ωB97M-V//ωB97X-D3(BJ) run on loss of Br⁻ from CBr3 on gas-phase electron attachment to leave neutral CBr2 (remark: not checked against measurements) finished: thermochemical threshold at 0 K = -1.00 eV
ωB97M-V//ωB97X-D3(BJ) run on gas-phase dissociation GeEt3Cl⁻ → GeEt3⁻ + Cl (remark: not checked against measurements; the ion is at best metastable; a dipole-bound anion wouldn't show in this basis) finished: ΔE of dissociation at 0 K = 2.90 eV